We ran LDA on MgLaCu2P2 (space group P-3m1) and found that its electronic density of states near the Fermi level (within about 0.2 eV) is 0.272 states/eV per atom.
We ran r2SCAN on Ta2V3C2N3 (space group P-6m2, hexagonal) and found that its electronic density of states near the Fermi level (within about 0.2 eV) is 0.496 states/eV per atom.
When BaMg2In2 (space group I4/mmm, tetragonal) is calculated with PBEsol, the electronic density of states near the Fermi level (within about 0.2 eV) is 0.521 states/eV per atom.
We ran HSE06 on Pt2AgCu5 (space group I4/mmm, tetragonal) and found that its electronic density of states near the Fermi level (within about 0.2 eV) is 0.232 states/eV per atom.
We ran TM on RhNi2Ag3 (space group P4/mmm, tetragonal) and found that its electronic density of states near the Fermi level (within about 0.2 eV) is 1.182 states/eV per atom, its spin polarisation of the electronic states near the Fermi level is -60.30 % and its maximum local spin moment is 0.709 μ_B.
We ran r2SCAN on WPt3 (space group I4/mmm, tetragonal) (at p = 5 GPa) and found that its electronic density of states near the Fermi level (within about 0.2 eV) is 0.635 states/eV per atom and its average band velocity magnitude at EF is 4.552 10⁵ m/s.
When Ag3Al5 (space group Fmm2, orthorhombic) is calculated with LDA (remark: doubtful), the electronic density of states near the Fermi level (within about 0.2 eV) is 0.354 states/eV per atom.
When TaNb2 (space group Cmcm, orthorhombic) is calculated with r²SCAN+SOC, the electronic density of states near the Fermi level (within about 0.2 eV) is 1.414 states/eV per atom.
When Zr2CuAl2 (space group P4/mbm, tetragonal) is calculated with AM05, the electronic density of states near the Fermi level (within about 0.2 eV) is 0.497 states/eV per atom.
When Zr2CO (space group R-3m, rhombohedral) is calculated with LDA, the electronic density of states near the Fermi level (within about 0.2 eV) is 0.293 states/eV per atom and the average band velocity magnitude at EF is 7.117 10⁵ m/s.
When Ru2Ni (space group P-3m1) (+1.6% biaxial strain in the (0001) plane) is calculated with HISS, the electronic density of states near the Fermi level (within about 0.2 eV) is 0.902 states/eV per atom and the average band velocity magnitude at EF is 5.311 10⁵ m/s.
We ran LDA+SOC on Fe2P-type CoNiP and found that its electronic density of states near the Fermi level (within about 0.2 eV) is 0.675 states/eV per atom.
We ran LDA on C15 TiCr2 (uniaxial [111] strain of +1%, laterally clamped) and found that its electronic density of states near the Fermi level (within about 0.2 eV) is 0.551 states/eV per atom, its E_strained − E_unstrained is 0.739 meV atom⁻¹ and its uniaxial stress (tension positive) is 3.271 GPa.
When Y2CuAl (space group P4/mmm, tetragonal) is calculated with HSE06, the electronic density of states near the Fermi level (within about 0.2 eV) is 0.473 states/eV per atom, the average band velocity magnitude at EF is 4.666 10⁵ m/s, the arithmetic mean of the Voigt and Reuss shear moduli is 41.57 GPa, the VRH-averaged elastic modulus E is 103.1 GPa, the stiffness matrix element C11 is 107.9 GPa and the stiffness matrix element C12 is 36.94 GPa.
We ran revTPSS on Sc2O (space group P-3m1) and found that its electronic density of states near the Fermi level (within about 0.2 eV) is 0.935 states/eV per atom and its average band velocity magnitude at EF is 2.491 10⁵ m/s.
When YZn3Ru2 (space group Cmmm) (on the lattice of YZn3Co2) is calculated with r²SCAN+rVV10, the electronic density of states near the Fermi level (within about 0.2 eV) is 0.466 states/eV per atom.
When Pb4CGe3 (space group Amm2, orthorhombic) is calculated with MS1 (remark: doubtful), the electronic density of states near the Fermi level (within about 0.2 eV) is 0.318 states/eV per atom.
When ZrAgGa2 (space group P4/mmm) (at 1.5 GPa) is calculated with vdW-DF3-opt1, the electronic density of states near the Fermi level (within about 0.2 eV) is 0.357 states/eV per atom and the average band velocity magnitude at EF is 6.268 10⁵ m/s.
We ran PBEsol on LaPd2Al (space group Pmmn, orthorhombic) (constrained to the SrPd2Al lattice) (remark: doubtful) and found that its electronic density of states near the Fermi level (within about 0.2 eV) is 0.606 states/eV per atom.
When RbAgAlF6 (space group C2) is calculated with r2SCAN (remark: doubtful: the average over energy may be far from the value at the Fermi level itself, and can even change the other way), the electronic density of states near the Fermi level (within about 0.2 eV) is 0.625 states/eV per atom.
We ran r2SCAN on WHfO4 (space group Imm2, orthorhombic) and found that its electronic density of states near the Fermi level (within about 0.2 eV) is 0.444 states/eV per atom.
When TiIrPtAu (space group Pmmm, orthorhombic) is calculated with r2SCAN, the electronic density of states near the Fermi level (within about 0.2 eV) is 0.336 states/eV per atom and the average band velocity magnitude at EF is 3.209 10⁵ m/s.
When Nb2RuMo (space group C2/m, monoclinic) is calculated with PBEsol, the electronic density of states near the Fermi level (within about 0.2 eV) is 0.730 states/eV per atom, the average band velocity magnitude at EF is 5.372 10⁵ m/s, the arithmetic mean of the Voigt and Reuss shear moduli is 100.0 GPa, the VRH-averaged elastic modulus E is 263.6 GPa, the Drude ħω_p (rms average over x, y and z) is 6.760 eV and the (ρλ)_avg over directions is 7.049 10⁻¹⁶ Ω m².
When Cu3Pt (space group R-3m, rhombohedral) (constrained to the Cu3Ni lattice) is calculated with r2SCAN, the electronic density of states near the Fermi level (within about 0.2 eV) is 0.349 states/eV per atom and the average band velocity magnitude at EF is 8.042 10⁵ m/s.
When HfZr4 (space group I4/m) is calculated with HSE06, the electronic density of states near the Fermi level (within about 0.2 eV) is 1.119 states/eV per atom.
We ran r2SCAN on CaLuZn (space group I4mm) and found that its electronic density of states near the Fermi level (within about 0.2 eV) is 0.706 states/eV per atom, its average band velocity magnitude at EF is 3.792 10⁵ m/s, its Drude ħω_p (rms average over x, y and z) is 3.478 eV, its ab-plane unscreened plasma frequency is 3.476 eV, its ωp ∥ c is 3.482 eV and its (ρλ)_avg over directions is 18.14 10⁻¹⁶ Ω m².
We ran LDA on CoPtSi4 (space group P4/mmm) and found that its electronic density of states near the Fermi level (within about 0.2 eV) is 0.206 states/eV per atom.
We ran WC on Ir2PtNi (space group I-4m2) (+1.5% biaxial strain in the (001) plane, other dimensions held) and found that its electronic density of states near the Fermi level (within about 0.2 eV) is 1.237 states/eV per atom and its average band velocity magnitude at EF is 3.245 10⁵ m/s.
We ran optB86b-vdW on ordered Sn0.5Ge0.5As (space group I-42d, tetragonal) and found that its electronic density of states near the Fermi level (within about 0.2 eV) is 0.291 states/eV per atom.
We ran SCAN on Ti4RhPd (space group P4/mmm, tetragonal) (-1% isotropic strain within the (001) plane) and found that its electronic density of states near the Fermi level (within about 0.2 eV) is 0.601 states/eV per atom.
When LaFe2Ge2 (space group I4/mmm, tetragonal) (uniaxial [100] strain of +1.6%, laterally clamped) is calculated with optB86b-vdW, the electronic density of states near the Fermi level (within about 0.2 eV) is 0.741 states/eV per atom.
When HfZrSe3Te (space group P3m1, trigonal) (-1.5% uniaxial deformation along [1-100]) is calculated with rVV10, the electronic density of states near the Fermi level (within about 0.2 eV) is 0.209 states/eV per atom, the E_strained − E_unstrained is 1.584 meV atom⁻¹ and the uniaxial stress (tension positive) is -1.197 GPa.